DFT results

DFT (PBEsol) gives tetragonal Ba3ZrHf2O9 (P4/mmm) a mean atomic volume of 14 Å3/atom.

TPSS gives Ta2Nb3C5 (C2/m) (on the lattice of Ta2Nb3N5) a computed band gap of 0.0 eV.

PET-MAD-S 1.6 (machine-learned potential) gives 10H-ZnS (+4.5% strain applied along the [0001] axis) a total energy per atom referenced to zero strain of 14.01 meV per atom and an applied uniaxial stress (σ > 0 for tension) of 5.210 GPa.

SevenNet-l3i5 (machine-learned potential) predicts that Ge3Si11 (Imm2) has a mean atomic volume of 21 Å3/atom.

HSE06@PBE gives antifluorite Na2S (Fm-3m) a computed band gap of 3.4 eV.

PBE+D3(BJ) predicts that 1T-ZrSe2 (at the lattice parameters of SnSe2) has an incompressibility of 29 GPa.

DFT (PBE) predicts that orthorhombic ordered In0.2Ga0.4Al0.4As (Imm2) has a computed band gap of 0.4 eV.

DFT (PBEsol) gives tetragonal Pb3Zr2SnO9 (P4/mmm) (pressure: 3 GPa) a mean atomic volume of 14 Å3/atom.

DFT (PBEsol) gives AgGaSeTe (Cc) (-1.2% biaxial strain in the (001) plane) (remark: doubtful: the gap is so narrow that the bands may be inverted) a directionally averaged hole effective mass (harmonic mean) of 0.080 mₑ.

WC predicts that Co2VSi (Fm-3m) (on the lattice of Co2FeSi) has a magnetic moment per atom of 0.7 μ_B/atom.

MACE-MPA-0+D3(BJ) (machine-learned potential) gives MgBiSbSe4 (C2/m) a ΔHf of -0.6 eV atom⁻¹.

PBE+D3(BJ) gives monoclinic BiSbS3 (Cm) a ΔHf of -0.4 eV atom⁻¹.

optB88-vdW predicts that monoclinic Pb3Ge7 (Cm) has a ΔHf of 0.2 eV atom⁻¹.

MACE-MPA-0 (machine-learned potential) gives tetragonal PbSb (P4/mmm) a mean atomic volume of 32 Å3/atom.

DFT (PBEsol) gives GeSnO4 (Cmmm) a mean atomic volume of 11 Å3/atom.

DFT (r2SCAN) predicts that Na2H2OS (Pm) (+1.6% uniaxial strain along [001]) has a computed direct gap Eg,dir of 4.006 eV.

DFT (PBEsol) predicts that tetragonal LaNbO4 (P-4m2) (pressure: 12 GPa) (remark: doubtful) has a CBM effective mass of 0.77 mₑ.

PET-OMat-S (machine-learned potential) gives tetragonal Ag2ZnGeS4 (I-4) (under biaxial strain of -1.5% in the (001) plane) a total energy per atom referenced to zero strain of 1.914 meV per atom and an average in-plane stress (tensile positive) of -0.912 GPa.

PET-OMAD-S (machine-learned potential) predicts that cubic Ag3Pt (Pm-3m) (under biaxial strain of +2.25% in the (001) plane) has a mean atomic volume of 16 Å3/atom.

HSE06@PBE predicts that Na4RuIrO6 (C2) (+1.5% uniaxial strain along [100]) has a computed band gap of 0.9 eV.

PET-OMAD-S (machine-learned potential) predicts that tetragonal ordered In0.5Ga0.5Se0.5Te0.5 (P4/mmm) has an incompressibility of 52 GPa.

hybrid DFT (HSE06) predicts that orthorhombic GaSb (Cmcm) (pressure: 2 GPa) has a computed band gap of 0.0 eV. Experimentally, GaSb (phase not stated) at ambient pressure has a band gap of 0.67 eV (near room temperature).

vdW-DF-C09 predicts that rhombohedral InSb3S6 (R3m) (+4.5% [11-20]/[1-100] shear strain) has a CBM effective mass of 0.24 mₑ.

HSE06@PBE gives a sheet of ordered W0.5Mo0.5S2 (both in-plane lattice constants changed by +3%) a computed band gap of 1.8 eV.

DFT (PBEsol) predicts that NiAg2In (P3m1) (at 8 GPa) has a volume change of -6.131 %.

rigid-ion Morse (force field) predicts that SnSiO4 (P21) (+0.5% biaxial strain in the (010) plane) (remark: doubtful: it relaxed to a cell whose proportions differ from the given one's by over 8%) has a mean atomic volume of 15 Å3/atom.

DFT (r2SCAN) predicts that YLuAl2O6 (P-3m1) (-2% biaxial strain in the (10-10) plane) has a mean atomic volume of 11 Å3/atom.

rev-vdW-DF2 gives trigonal ordered Cd0.5Zn0.5Se (P3m1) a ΔHf of -0.6 eV atom⁻¹.

DFT (PBE) predicts that trigonal In3P2Sb (P3m1) (under biaxial strain of +2% in the (0001) plane) has a total energy per atom referenced to zero strain of 7.267 meV per atom and an average in-plane stress (tensile positive) of 1.894 GPa.

DFT-LDA predicts that monoclinic ordered Si0.5Sn0.5 (Cc) has a computed direct gap Eg,dir of 0.178 eV.

DFT (PBEsol) gives YInAl2N4 (P2/m) a ΔHf of -1.0 eV atom⁻¹.

DFT (PBEsol) gives monoclinic PtPdF8 (C2) (+0.5% strain applied along the [100] axis) (remark: doubtful: the k-points may have missed a band edge, or a crossing of bands) a CBM effective mass of 3.51 mₑ.